According to r²SCAN, the (20-23)[1-210] symmetrical tilt boundary in hexagonal close-packed rhenium has a smallest distance between two Re atoms of 2.49 Å.